{"compound": "AlCuTi6", "space_group": "P-6m2, no. 187", "system": "neutral Ti-site vacancy (VTi) (site 2 of 2), 24-site supercell", "method": "r2SCAN-L", "electronic DOS in a window of about ±0.4 eV centered on the Fermi energy [states/eV per atom]": 1.312}
{"compound": "celestine (strontium sulphate)", "space_group": "Pnma, no. 62", "system": "S-site Se (SeS), 25% Se substitution", "method": "r2SCAN meta-GGA", "theoretical largest gap near EF [eV]": 5.371, "theoretical E_LUMO − E_HOMO [eV]": 5.371}
{"compound": "V2Ti3N4", "space_group": "C2/m, no. 12", "system": "(001) surface, 12.4-Å-thick slab", "method": "r2SCAN meta-GGA", "surface formation energy [J/m^2]": 2.67}
{"compound": "AlNbHf2", "space_group": "P4/mmm, no. 123", "system": "neutral Nb antisite on the Hf site (NbHf), 32-site supercell", "method": "HSE06 hybrid DFT", "electronic DOS in a window of about ±0.4 eV centered on the Fermi energy [states/eV per atom]": 0.693}
{"compound": "zinc-blende gallium(III) antimonide", "system": "Ga-site Ir (IrGa), 1/16 substitution", "method": "HSE06 hybrid DFT", "theoretical largest gap near EF [eV]": 0.247, "theoretical E_LUMO − E_HOMO [eV]": 0.000, "measured": "undoped GaSb (F-43m): band gap = 0.67 eV (direct)"}
{"compound": "Al5ScN6", "space_group": "P31m, no. 157", "method": "HLE16", "mean high-frequency relative permittivity": 4.482, "n∞ (orientational average)": 2.117, "birefringence (ne − no)": 0.040}
{"compound": "lithium monoarsenide", "space_group": "P21/c, no. 14", "system": "(001) surface, 9.4-Å-thick slab", "method": "r2SCAN meta-GGA", "EA [eV]": 2.90}
{"compound": "Au7Ca", "space_group": "Fm-3m, no. 225", "system": "neutral Ca antisite on the Au site (CaAu) (next to 10 Au and 2 Ca), 32-site supercell", "method": "DFT (PBEsol)", "electronic DOS in a window of about ±0.4 eV centered on the Fermi energy [states/eV per atom]": 0.319}
{"compound": "Ti8Ir2Ga", "space_group": "C2/m", "system": "(110) surface, 8.2 Å film", "method": "HSE06 hybrid DFT", "electronic DOS in a window of about ±0.2 eV centered on the Fermi energy [states/eV per atom]": 0.531}
{"compound": "chromium monosilicide", "space_group": "P4/nmm, no. 129", "system": "(110) surface, 10.6-Å-thick slab", "method": "HSE06 hybrid DFT", "theoretical energy band gap [eV]": 0.00, "measured": "bulk CrSi (P213): band gap = 0 eV (metallic, no gap)"}
{"compound": "alpha-PbO2-type SnO2", "space_group": "Pbcn", "method": "HSE06 hybrid DFT", "me* [m_0]": 0.22, "measured": "SnO2 (P42/mnm): electron mass = 0.3 m_e (density-of-states)"}
{"compound": "Al3Fe3Mn2", "space_group": "Immm, no. 71", "system": "(010) surface, 7.9-Å-thick slab", "method": "HSE06 hybrid DFT", "remark": "doubtful: it includes the strain energy of another functional's geometry", "surface formation energy [J/m^2]": -0.29}
{"compound": "Ti3Nb2C5", "space_group": "C2/m, no. 12", "system": "(100) surface, 13.3-Å-thick slab", "method": "v2-sregTM", "electronic DOS in a window of about ±0.2 eV centered on the Fermi energy [states/eV per atom]": 0.319}
{"compound": "Al6CuTi", "space_group": "Cmmm, no. 65", "system": "neutral Cu antisite on the Ti site (CuTi), 32-atom supercell, referenced to the pure elements", "method": "r2SCAN+rVV10", "defect formation enthalpy ΔHf [eV]": 1.82}
{"compound": "La2NiTiO6", "space_group": "R-3", "system": "neutral O vacancy, 30-atom cell", "method": "DFT (PBEsol)", "remark": "not the ground state", "total spin magnetic moment of the cell [μB]": 4.001, "maximum spin magnetic moment on a single atom [μB]": 1.371}
{"compound": "silver indium disulfide", "space_group": "Pmn21, no. 31", "system": "(100) surface, 8.2-Å-thick slab", "method": "HSE06 hybrid DFT", "IP [eV]": 6.47}
{"compound": "Ir2LaGeSi", "space_group": "I4mm, no. 107", "system": "(100) surface, 8.3-Å-thick slab", "method": "r2SCAN meta-GGA", "surface formation energy [J/m^2]": 1.56}
{"compound": "Cu4Ag3", "space_group": "Cm, no. 8", "system": "(010) surface, 5.5-Å-thick slab", "method": "DFT (PBEsol)", "workfunction [eV]": 4.45}
{"compound": "BiPd2Ca2", "system": "thin (100)-oriented layer, ≈8-Å-thick layer, indices in the ordered crystal's lattice basis", "method": "r2SCAN meta-GGA", "workfunction [eV]": 2.86}
{"compound": "BiSnPd2In", "space_group": "C2/m, no. 12", "method": "HSE06 hybrid DFT", "formation energy [eV atom⁻¹]": -0.47}
{"compound": "NiCu2Si", "space_group": "I-4m2", "system": "(100) surface, 5.4 Å film", "method": "r2SCAN meta-GGA", "workfunction [eV]": 4.78}
{"compound": "Ta5W2", "space_group": "R-3m", "method": "r2SCAN meta-GGA", "unit-cell edge length a [angstrom]": 4.631, "c-axis lattice parameter [angstrom]": 19.60}
{"compound": "Sn2Hg3Ag4Se9", "space_group": "P1, no. 1", "method": "WC", "theoretical E_LUMO − E_HOMO [eV]": 0.000}
{"compound": "In3Se4", "system": "neutral Se-site vacancy (VSe) (6-fold site) in a sheet, 28-site supercell", "method": "r2SCAN meta-GGA", "distance between the outermost atomic planes [angstrom]": 10.16, "average outward movement of the atoms coordinating the defect site [angstrom]": 0.021, "largest atomic shift in the host crystal [angstrom]": 0.292}